DFT results

GGA-PBEsol gives Ta3NbCo8 in Imm2 a mean distance from Nb to its 16 nearest neighbours of 2.785 Å.